DFT results

ZrTaSi2 (zirconium tantalum silicide) in P21/m by RPBE -> average DOS within approximately ±0.2 eV of the Fermi level 0.456 states/eV per atom
NaCl-type AgF by SCAN (remark: doubtful) -> average DOS within approximately ±0.2 eV of the Fermi level 0.100 states/eV per atom
Ni-Cu-Al compound NiCu3Al4 in Pmmm by PBEsol (remark: doubtful: the k-mesh, or the interpolation on it, may be too coarse) -> average DOS within approximately ±0.2 eV of the Fermi level 0.214 states/eV per atom
Co2PAs in P-6m2 by PBEsol -> average DOS within approximately ±0.2 eV of the Fermi level 0.587 states/eV per atom, avg. Fermi velocity vF 4.877 10⁵ m/s
Sc-Pt-Li compound Sc2PtLi in Fm-3m by PBE -> average DOS within approximately ±0.2 eV of the Fermi level 0.751 states/eV per atom, avg. Fermi velocity vF 2.342 10⁵ m/s
La2CoSnO6 (lanthanum cobalt tin oxide) in P4/mmm by PBEsol (remark: doubtful) -> average DOS within approximately ±0.2 eV of the Fermi level 0.163 states/eV per atom, electron spin polarization in an energy window around EF -13.95 %, largest local spin magnetic moment μ_spin 0.563 Bohr magnetons
Ni2Cu3Al3 in P-6m2, on the lattice of Pt2Cu3Al3 by LDA -> average DOS within approximately ±0.2 eV of the Fermi level 0.527 states/eV per atom
ZnSe (zinc selenide) in P63/mmc by r2SCAN+rVV10 (remark: doubtful) -> average DOS within approximately ±0.2 eV of the Fermi level 0.035 states/eV per atom
Co4HfZrSi4 in P4/mmm, +1.2% uniaxial strain along [110] by PBEsol -> average DOS within approximately ±0.2 eV of the Fermi level 0.547 states/eV per atom, elastic strain energy 1.816 meV per atom, stress along the uniaxial loading direction (positive for tension) 3.542 GPa
Mn2IrCoGe2 (manganese iridium cobalt germanide) in P-6m2, under biaxial strain of +2% in the (0001) plane by PBEsol -> average DOS within approximately ±0.2 eV of the Fermi level 0.724 states/eV per atom, electron spin polarization in an energy window around EF -3.18 %, largest local spin magnetic moment μ_spin 2.774 Bohr magnetons, elastic strain energy 13.89 meV per atom, mean biaxial stress (tension positive) 8.200 GPa
TaSiC2 in P63mc, +1.5% uniaxial strain along [1-100] by PBE -> average DOS within approximately ±0.2 eV of the Fermi level 0.362 states/eV per atom, elastic strain energy 2.764 meV per atom, stress along the uniaxial loading direction (positive for tension) 4.817 GPa
Mn-Fe-Sn compound Mn3Fe3Sn2 in P-6m2 by PBE -> average DOS within approximately ±0.2 eV of the Fermi level 0.895 states/eV per atom, electron spin polarization in an energy window around EF 5.76 %, largest local spin magnetic moment μ_spin 2.042 Bohr magnetons